Computed values

* CoIr7 (space group Fm-3m): DFT (r2SCAN) DOS at the Fermi level 0.76 per eV per atom
* Sr2Ag5Sn3 (space group Ibam): DFT (r2SCAN) DOS at the Fermi level 0.36 per eV per atom
* Sc₅Au₄In (space group P4/mmm): DFT (r2SCAN) DOS at the Fermi level 0.63 per eV per atom
* MgNiPt4Ga2 (space group P4/mmm): DFT (r2SCAN) DOS at the Fermi level 0.21 per eV per atom
* Ag₄Au₂Sn₃ (space group C2/m): DFT (r2SCAN) DOS at the Fermi level 0.28 per eV per atom
* La2YCu9 (space group R-3m): DFT (r2SCAN) DOS at the Fermi level 0.60 per eV per atom
* Y₄RuPt (space group C2/c): DFT (r2SCAN) DOS at the Fermi level 0.97 per eV per atom
* Hg4CdF12 (space group I4/mmm): DFT (r2SCAN) DOS at the Fermi level 0.31 per eV per atom